Within DD-PBE0 on HSE06 geometries, a Sb substitutional on N in AlN (charge +1, spin 1/2, about C3v symmetry, nucleus: N with 4 Al at 1.87 to 1.90 Å, 3.07 Å from the atom with the most spin, mean of 3 alike) is found to have a ¹⁴N Fermi contact hyperfine constant of 13.0 MHz, an axial part b of the ¹⁴N hyperfine interaction (A∥ = a_iso + 2b) of 3.92 MHz, a ¹⁴N NQCC of 0.41 MHz and a local spin population from Voronoi analysis of 0.076 electrons.